Computed values

Calculations on I₆K₃NaRb₂ (C2/m) with r2SCAN+rVV10 yield a ΔEf of -1.65 eV atom⁻¹.
Calculations on GaHfNi₄ (F4̄3m) with r²SCAN yield a ΔEf of -0.42 eV atom⁻¹.
Calculations on AuCu₄Zn (P6/mmm) with r²SCAN yield a ΔEf of -0.03 eV atom⁻¹.
Calculations on Cu₆MgZr₂ (P6/mmm) with r²SCAN yield a ΔEf of -0.07 eV atom⁻¹.
Calculations on S₂Sc₆SiTe₃ (C2/m) with r²SCAN yield a ΔEf of -1.52 eV atom⁻¹.
Calculations on Cs₂InO₁₂W₃ (R3̄m) with r²SCAN yield a ΔEf of -2.17 eV atom⁻¹.
Calculations on O₇P₂RaZn (P1̄) with r²SCAN yield a ΔEf of -2.60 eV atom⁻¹.
Calculations on GeHoRbS₃ (P2₁/m) with r2SCAN+rVV10 yield a ΔEf of -1.54 eV atom⁻¹.
With r2SCAN+rVV10, we obtain for BiLaNa₂Se₄ (P2/m) a ΔEf of -1.43 eV atom⁻¹.
With r²SCAN, we obtain for Sc2MoRh9 (P4/mmm) a ΔEf of -0.52 eV atom⁻¹.
Calculations on monoclinic gadolinium tungstate with r²SCAN yield a ΔEf of -2.84 eV atom⁻¹. Measurements on Gd2W3O12 (C2/c) find a formation enthalpy of -4607 kJ/mol, or -2.809 eV/atom (298 K).
With r²SCAN, we obtain for In₃NiSn₂Y₃ (P6̄2m) a ΔEf of -0.64 eV atom⁻¹.